Calculated properties

## α-aluminium oxide, point defect Cu_i, charge +2, spin 1/2, about Ci symmetry, nucleus: Al with 6 O at 1.82 to 2.07 Å, 3.7 Å from the atom with the most spin, mean of 4 alike
r²SCAN on HSE06 geometries results
aluminum-27 nuclear quadrupole coupling eQV_zz/h: 3.01 MHz
net spin within the atom's Voronoi cell: 0.002 electrons

## wurtzite aluminum nitride, (V_Al–H_i) defect complex, charge +1, spin 3/2, about Cs symmetry, nucleus: Al with 4 N at 1.87 to 1.89 Å, 1.89 Å from the atom with the most spin
HSE06 results
remark: a state with opposed spins is lower; the ground state is unsure
aluminum-27 nuclear quadrupole coupling eQV_zz/h: 4.31 MHz
EFG asymmetry (V_xx − V_yy)/V_zz: 0.10
net spin within the atom's Voronoi cell: -0.001 electrons
atomic s spin population ρ_s (PAW sphere): -0.003 electrons
p-orbital spin population in the atom's PAW sphere: -0.006 electrons
d-projected spin magnetization within the atom's PAW sphere: 0.004 electrons